formula	symmetry	system	method	result
La$_2$O$_7$W	C2/c, no. 15	-	r2SCAN+rVV10	mean atomic volume 14.1 Å³/atom
Ag$_2$Be$_2$S$_5$Sn	Pc, no. 7	-	r2SCAN+rVV10	mean atomic volume 19.4 Å³/atom
LaSi$_3$Sn$_3$	Pmma, no. 51	-	r²SCAN	magnetic moment 0.00 μB/atom
FNTi	P2$_1$/c, no. 14	no spin	r²SCAN	calculated density 3.65 g/cm^3; atomization energy per atom 5.91 eV atom⁻¹
CrNbO$_5$	P4/n, no. 85	-	r2SCAN+U+rVV10	magnetic moment 0.14 μB/atom
K2NiF4-type Ba$_2$O$_4$Ru	-	-	r²SCAN	formation energy per atom -2.30 eV atom⁻¹
GeN$_4$Zn$_2$Zr	Pm, no. 6	-	r²SCAN	mean atomic volume 11.8 Å³/atom
As$_2$In$_4$S$_3$	Cc, no. 9	-	r2SCAN+rVV10	mean atomic volume 27.6 Å³/atom